Computed values

According to HSE06 on r²SCAN+rVV10 geometries, Ti-substituted Pca2₁ ZrO₂, 6.25% of cation sites (Zr₃₀Ti₂O₆₄ SQS supercell, one configuration, matched to the polar phase's (111) plane at -3% biaxial strain, own lowest-energy orientation) (remark: not checked against measurements) has a computed band gap (counting any defect levels) of 4.77 eV. According to HSE06 on r²SCAN+rVV10 geometries, Sc-doped wurtzite AlN with Sc on 25% of cation sites ((0001) film, 0% biaxial strain, one Al₃₆Sc₁₂N₄₈ SQS) (remark: this method missed its lab check) has a computed band gap (counting any defect levels) of 4.81 eV. According to r²SCAN+rVV10, (Al, Ta) co-doped monoclinic ZrO₂ (P21/c) with 6.25% Al and 6.25% Ta on the cation sites (Zr₂₈Al₂Ta₂O₆₄ SQS supercell, one configuration, matched to the polar phase's (001) plane at +2% biaxial strain, own lowest-energy orientation) (remark: not checked against measurements) has a computed band gap (counting any defect levels) of 4.09 eV. According to HSE06 on r²SCAN+rVV10 geometries, wurtzite AlN co-doped with Ca (16.7% of cation sites) and Si (16.7% of cation sites) (stress-free, one Al₃₂Ca₈Si₈N₄₈ SQS, most favourable unconstrained ferroelectric reversal path identified in a cell of 48 f.u.) has a computed band gap (at the transition state) of 3.56 eV. According to PBEsol, antipolar o-HfO₂ (Pbca) with 6.25% Al cation substitution compensated by 1.56% vacancies on the O sublattice (Hf₃₀Al₂O₆₃ SQS supercell, one configuration, matched to the polar phase's (111) plane at 0% biaxial strain, own lowest-energy orientation) (remark: not checked against measurements) has a computed band gap (counting any defect levels) of 3.78 eV. At the HSE06 on r²SCAN+rVV10 geometries level, calcium and hafnium co-doped GaN, hexagonal BN-like polymorph with planarity enforced, 25% and 25% of cation sites respectively (relaxed lattice parameters and positions (zero stress), one Ga₂₄Ca₁₂Hf₁₂N₄₈ SQS, no configurational averaging) (remark: this method missed its lab check) shows a computed band gap (counting any defect levels) of 2.28 eV. At the HSE06 on r²SCAN+rVV10 geometries level, wurtzite GaN co-doped with Mg (8.33% of cation sites) and Hf (8.33% of cation sites) ((0001) film, 0% biaxial strain, one Ga₄₀Mg₄Hf₄N₄₈ SQS) (remark: this method missed its lab check) shows a computed band gap (counting any defect levels) of 3.11 eV. At the HSE06 on r²SCAN+rVV10 geometries level, vacancy-compensated In-doped Pca2₁ HfO₂, In on 12.5% of cation sites and vacancies on 3.12% of O sites (cell relaxed to zero stress, single Hf₂₈In₄O₆₂ SQS, all units switched together through Pbcm, oxygen penetrating the cation planes) shows a computed band gap (at the transition state) of 4.66 eV. At the HSE06 on r²SCAN+rVV10 geometries level, wurtzite ZnS, 180° domain wall, (31-40) wall plane (IDB* with kinks 3.5 u.c. apart, migration step = shift of the existing kinks, -4% biaxial strain ⊥ c) (remark: not checked against measurements; small changes of the gap are unreliable) shows a computed band gap (of a single domain, on the supercell's k-mesh) of 3.28 eV, a computed band gap (with the walls, on the supercell's k-mesh) of 3.36 eV, a valence-band edge shift with respect to the single domain of 0.00 eV and a ΔE_CBM (vs. single domain) of 0.08 eV. According to HSE06 on r²SCAN+rVV10 geometries, a bilayer of H-MoSTe (Te-Mo-S from the bottom) on WSe2 in AbA BcB stacking (stacking listed bottom to top, anions in uppercase, layers strained to a common in-plane lattice constant) (remark: not checked against measurements) has a computed band gap of 1.23 eV. At the HSE06 on r²SCAN+rVV10 geometries level, anatase TiO2 with 1 Pb for Ti and 1 O vacancy in 12 formula units (lowest arrangement found, stress-free, space group P1) (remark: not checked against measurements; the anatase cell is partly reconstructed) shows a computed band gap of 4.05 eV. According to HSE06 on r²SCAN+rVV10 geometries, Ge-doped antipolar orthorhombic Pbca Hf₀.₅Zr₀.₅O₂ with 6.25% of the cation sites occupied by Ge (Hf₁₅Zr₁₅Ge₂O₆₄ SQS supercell, one configuration, matched to the polar phase's (111) plane at -3% biaxial strain, own lowest-energy orientation) (remark: not checked against measurements) has a computed band gap (counting any defect levels) of 5.27 eV.